Computed values

compound	symmetry	system	functional	remark	result
H-passivated Si(001)-2×1, except at the reaction site, with a single subsurface Ga atom just below that site	-	reaction Ge2H6(g) → GeH3* + GeH3* (dissociative adsorption) at the two atoms of one dimer (bare Si and bare Si), 2.36 nm² surface cell	transition-state theory on rev-vdW-DF2//r2SCAN+rVV10	r2SCAN+rVV10 missed its lab check on barriers	log10 k_ads→TS (k in s⁻¹) at 800 °C 11.0; log10 k_ads→TS (k in s⁻¹) at 1000 °C 11.2
Si–N bond scission by aqueous HF/HCl in the SiN_x model cluster Si(NHSiH3)2F-NHSiH3	-	3 more waters included explicitly, 1 mol dm⁻³ etchant with its components already associated, proceeds associatively, not by the lowest path found	ωB97M-V/SMD//B3LYP-D4	this method missed its lab check; ωB97M-V's Si-N barriers are far below those from measured etch rates	ΔG‡ at 25 °C (maximum rise in G from the reactants or any prior minimum) 46.4 kJ mol⁻¹
hafnium zirconium oxide (HfZrO4)	#7	Zr vacancy, net magnetization 1 μB (q = -3), 0 μB (q = -4), metastable geometry for q = -4	r2SCAN meta-GGA	one charge is never the lowest (negative U); the host also self-traps holes; such barriers missed their lab check, and real ones can be far lower	Marcus barrier for valence-band hole capture by the -4 charge state 0.00 eV
gas-phase reaction Be(NEt2)2 → Be(NEt2) + NEt2	-	-	a collision-limit estimate on ωB97M-V//PBE0-D3(BJ)	not checked against measurements	upper-bound log10 k(p→∞) at 200 °C, with k in s⁻¹ -29.5; upper-bound log10 k(p→∞) at 300 °C, with k in s⁻¹ -20.9; upper-bound log10 k(p→∞) at 400 °C, with k in s⁻¹ -14.9